When ZrO2:(Al,V) in the polar Pca2₁ phase, on 3.12% and 3.12% of cation sites respectively (stress-free, one quasi-random Zr30AlVO64 cell) is calculated with hybrid DFT (HSE06), the mean static permittivity (at fixed strain) is 28.3, the static permittivity along the long axis a (at fixed strain) is 22.2, the static permittivity along b (at fixed strain) is 31.0 and the static permittivity along the polar axis c (at fixed strain) is 31.8.
We ran rev-vdW-DF2 on the band of the bend of OH bonded to Si (mixed with the motion of the slab's own bonds; the 3rd highest in wavenumber of 3 such; one mode per cell) at the reacting site before the step O-H* + SiMe3(NEt2) → O-SiMe2(NEt2)* + CH4 on a-SiO2 (4.1 OH/nm²) (1.5 nm² cell) (remark: such values missed their lab check in r2SCAN+rVV10; one small patch, and a learned potential made the glass; less sure, as it couples to atoms that were held) and found that its harmonic wavenumber is 818 cm-1.
We ran ωB97X-D3(BJ) on the gas-phase reaction SiBrI3 + HI → SiI4 + HBr and found that its Si-I distance (new bond in the first product) is 2.40 Å, its Si-I Mayer bond order (new bond in the first product) is 1.23, its Hirshfeld charge on the Si in the first product is 0.15 e, its H-Br distance (new bond in the second product) is 1.42 Å and its H-Br Mayer bond order (new bond in the second product) is 0.99.
We ran PBEsol ΔSCF on r²SCAN+rVV10 geometries on a C atom (bonded to 3 H and Ga; one of 2 alike) of intact adsorbed GaMe3 on adsorbate-free Co(0001) (coverage 1.19 per nm²) (remark: not checked against measurements; at best metastable, as a reacted form is lower) and found that its core-level C 1s binding-energy shift (relative to C bonded to 3 H and Ga in gaseous GaMe3, after adding the adsorbate-free surface's work function) is -1.65 eV.
We ran HISS on C on O's site with added H near the interface of amorphous Al2O3 on amorphous InGa3Zn2O8 (1.0 Å into the amorphous InGa3Zn2O8 from interface 1) (remark: one site in one model; includes a wider rearrangement of the stack; an unsure charge correction; the passivant doesn't stay bonded at the defect; its depth differs with its charge; not checked against measurements) and found that its passivation reaction energy (negative if exothermic) exchanging atoms with H2 molecules (Fermi level at mid-gap of amorphous InGa3Zn2O8) is -2.16 eV.
When an O atom (bonded to 2 Si at 1.60 to 1.68 Å with an angle of 137°; 1.6 Å from the defect's centre; 0.2 Å into the Si from the interface) at a Si dangling bond (backed by two Si and one O) (charge +1; 1.1 Å into the Si from the interface) in a stack of HfSiO4/Si(001) stack is calculated with PBEsol ΔSCF on HSE06 geometries (remark: atoms' shifts narrowly missed their lab check; one small model of the interface; includes this model's interface dipole), the core-level O 1s binding-energy shift (relative to the mean line inside the amorphous HfSiO4 without the defect) is 0.19 eV, the initial-state part of the O 1s shift (relative to the mean line inside the amorphous HfSiO4 without the defect) is 1.08 eV and the final-state (screening) part of the O 1s shift (relative to the mean line inside the amorphous HfSiO4 without the defect) is -0.89 eV.
When S migration by the interstitial mechanism in Al (space group Fm-3m) is calculated with RPBE + harmonic transition-state theory on rescaled r²SCAN geometries and vibrations (remark: not checked against measurements; the barrier differs much at the rougher settings that chose the path; most of the impurity would be trapped at vacancies, so a measured diffusivity would be lower), the log10 of the diffusivity in m²/s (100 °C) is -12.3, the log10 of the diffusivity in m²/s (400 °C) is -9.6, the log10 of the diffusivity in m²/s (800 °C) is -8.4, the activation energy of diffusion (Arrhenius slope at 400 °C) is 0.44 eV and the log10 of the diffusion prefactor D0 in m²/s (400 °C) is -6.3.
We ran hybrid DFT (HSE06) on hafnium-site lutetium adjacent to hafnium-site tantalum in monoclinic HfO2 (charge -1, spin 1/2, about C1 symmetry, nucleus: Lu with 7 O at 2.15 to 2.35 Å, part of the defect, 3.3 Å from the atom with the most spin) and found that its net spin on the atom (in its Voronoi cell) is 0.001 electrons.
When the etch step (*Si)2(*SiH)SiH + H(g) → (*Si)2SiH2 + *SiH (H• breaking the Si-Si dimer bond; doped with P; P in place of a subsurface Si, two bonds from the site) on H/Si(100)-(2×1) with H-Si-Si-H dimers (1.18 nm² cell) is calculated with r²SCAN+rVV10 (remark: not checked against measurements; a state is metallic, and so sensitive to the k-mesh; the radical is already chemically bound), the adsorption energy before reaction (negative if bound) is -1.31 eV.
When solid Re(C5H4I)(CO)3 (C5H4I has SMILES Ic1cc[cH-]c1) (molecular crystal, space group P212121, 4 formula units per primitive cell) is calculated with r²SCAN+rVV10//rev-vdW-DF2 (remark: the same calculation in rev-vdW-DF2 missed its lab check on differences between like compounds), the static sublimation energy (no vibrations) is 108.0 kJ/mol and the sublimation enthalpy at 298 K is 102.8 kJ/mol.
When the aqueous cleavage of the Sn-O bond of Sn(OH)3-OSn(OH)3 (a cluster model of SnO2) by F⁻ (no further explicit waters, etchant at 1 mol/L, an alternative to the lowest path found, a path on which the metal first binds the new group) is calculated with ωB97M-V/SMD//B3LYP-D4 (remark: this method missed its lab check; the metal has fewer neighbors than in many solids, so may react far more easily than its film; the metal may hold too few waters; with so few waters the barrier may be far off; ωB97M-V's barriers on metals are below measured ones; forms with a further bridge, which can be much lower, were left out), the Gibbs energy barrier at 25 °C (largest rise from the reactants or any minimum reached first) is 113.4 kJ/mol.
We ran PBEsol ΔSCF on r²SCAN+rVV10 geometries on a Mo atom (bonded to 5 Cl, and to 3 Rh of the surface) of intact adsorbed MoCl5 on bare Rh(111) (coverage 1.01 per nm²) (remark: its lab check passed, but had no case like this; includes a rearrangement of the slab; its calibration, in a metal, may not carry over; about the mean of a spin-split line; less sure for a transition metal in a compound) and found that its core-level Mo 3d5/2 binding energy (from the Fermi level, calibrated to one measured line) is 228.58 eV.